Simulation summary

| Crystal | Symmetry | experiment | Method | Result |
|---|---|---|---|---|
| K2HfF6 | Cmcm | - | DFT-PBE | volume 15 Å³/atom |
| TlMnCl3 | Pnma | - | r2SCAN+U | largest altermagnetic splitting 0.14 eV; mean altermagnetic splitting 0.012 eV; lead of the best altermagnetic order over the best other 5.0 meV per magnetic atom |
| BaSnS3 | Imma | - | DFT-HSE06 | calculated least direct gap 0.51 eV |
| Hg3S2 | P-1, #2 | - | HSE06+D3 | volume 24 Å³/atom |
| Li11Bi2I5 | R3m | - | r2SCAN+rVV10 | density 3.77 g/cm³; energy above competing phases 26 meV/atom; cohesive energy 2.69 eV/atom |
| Co2Ge3S8 | I-4, #82 | - | DFT-r2SCAN | formation energy -0.4 eV/atom |
| CoMn2Cr2O8 | Imm2 | - | DFT-r2SCAN | volume 11 Å³/atom |
| ThCs2I4Cl2 | I4/mmm, #139 | - | r2SCAN+rVV10 | net magnetic moment 0.0 μB/atom |
| NiNa2N | P-3m1, #164 | - | DFT-r2SCAN | net magnetic moment 0.0 μB/atom |
| Cu3AsSe4 | I-42m, #121 | - | DFT-r2SCAN | net magnetic moment 0.0 μB/atom |
| IrCaBaH5 | P4/nmm, #129 | - | DFT-r2SCAN | energy above competing phases 29 meV/atom |
| spinel manganese ferrite | - | density 4.969 g/cm³ (spinel, X-ray) | DFT-r2SCAN | density 5.06 g/cm³; energy above competing phases 1 meV/atom; cohesive energy 5.21 eV/atom; states at Fermi level 0.03 per eV per atom |
| RuCrSr2O6 | R-3, #148 | - | DFT-r2SCAN | density 6.02 g/cm³; energy above competing phases -50 meV/atom; cohesive energy 5.47 eV/atom |
| AlNi2KO6 | Cm, #8 | - | r2SCAN+rVV10 | bulk modulus 77 GPa |
| PtRuZr2Sb2 | R3m, #160 | - | DFT-HSE06 | calculated least direct gap 2.03 eV |
| V2TcO6Cl2 | P-3m1 | - | r2SCAN+rVV10 | lead of parallel spins over the best other order -85 meV per magnetic atom |